DFT results

| compound | space group | system | method | result |
|---|---|---|---|---|
| MnGeO3 ilmenite | - | uniaxial strain ε = -3.6% along [0001] | r2SCAN | calculated Eg 1.8 eV |
| MgNi2O3 | P-3m1 | -3% biaxial strain in the (0001) plane | r2SCAN | total magnetic moment per atom 0.7 μB per atom |